Simulation summary

Within optB88-vdW//rev-vdW-DF2, the elementary step N2H4* → NH2NH* + H* on F-covered Ir(111) with 13.6 preadsorbed F atoms per nm² (slab cell with a surface area of 1.03 nm²) (remark: the same calculation in rev-vdW-DF2 missed its lab check on clean surfaces' barriers; any barrier to entering the layer is left out) is found to have an apparent activation energy relative to the gas-phase reactant of -2.12 eV. Within optB88-vdW//rev-vdW-DF2, the reaction SiCl2I2* → SiCl2I* + I* on Co/Si-terminated CoSi(100) (remark: the same calculation in rev-vdW-DF2 missed its lab check) is found to have an apparent activation energy relative to the gas-phase reactant of -1.38 eV.